Computed values

K3Cu2F7 [I4/mmm] | r²SCAN | B/G ratio 2.59 | longitudinal acoustic velocity 4.92 km s⁻¹ | transverse sound velocity 2.49 km s⁻¹ | average elastic wave velocity v$_m$ 2.79 km s⁻¹ | Debye characteristic temperature 343 K | minimal lattice thermal conductivity (k$_{min}$) 0.94 W/m-K